Calculated properties

## AsP3Se6 [Cm]
r²SCAN+D3(BJ) results
mean electron effective mass: 0.15 m_e

## tetragonal SrB₂C₂ [I4/mcm, no. 140]
optB86b-vdW results
calculated widest gap near the Fermi level: 0.341 eV
calculated gap between filled and empty levels: 0.341 eV

## HoMn2Si2 [I4/mmm]
DFT (PBEsol) results
net magnetic moment: 1.44 μB/atom
measured: saturation moment per atom 1.33 μB (ThCr2Si2 type, powder, 4.2 K, at 20 kOe, Faraday method)

## PdPtNi2GeTi [P4mm]
MACE-MPA-0 (machine-learned potential) results
energy of mixing from Pd2Ni2GeTi and Pt2Ni2GeTi in the P4mm structure: 34.01 meV/atom

## hexagonal YRh₂Zn₃ [P6/mmm, no. 191]
DFT (r2SCAN) results
density of states within about 0.4 eV of the Fermi level: 0.571 states/eV per atom

## tetragonal HZO [I4₁md, no. 109], tantalum dopant on a hafnium site (TaHf), 1/4 substitution
r²SCAN+D3(BJ)-ATM results
net spin moment of the cell: 1 μB
largest spin moment on one atom: 0.463 μB

## (001)-oriented orthorhombic TiNiAs surface [Pnma, no. 62], 10.6-Å-thick slab
DFT (r2SCAN) results
mean distance to the nearest neighbour: 2.439 Å
distance between the film's outermost nuclei: 9.319 Å
shortest distance between two atoms: 2.327 Å

## tetragonal ruthenium sesquisilicide
PBEsol+DMFT results
largest lasting moment of a d shell in the paramagnet: 0.000 μB
largest instantaneous moment of a d shell: 1.419 μB

## monoclinic Ti₅Te₈ [C2/m, no. 12], neutral carbon in an interstitial position (Cᵢ), Te-rich limit, 26-atom supercell
optB86b-vdW results
remark: doubtful: it includes the strain energy of another functional's geometry
formation energy: 1.75 eV

## Y4AsPSe2 [P2/m], neutral Se-on-As antisite, 32-atom cell, from the pure elements
DFT (PBEsol) results
formation energy: -0.47 eV

## trigonal Ga₃Al₅N₇P [P3m1, no. 156], scandium dopant on an aluminum site (ScAl) (site 1 of 5), 1/15 substitution
SevenNet-0 (machine-learned potential) results
substitution energy: -0.28 eV

## hexagonal Ti₄C₂GeSn [P6̄m2, no. 187], zinc dopant on a tin site (ZnSn), 1/4 substitution
optB86b-vdW results
density of states within about 0.4 eV of the Fermi level: 0.422 states/eV per atom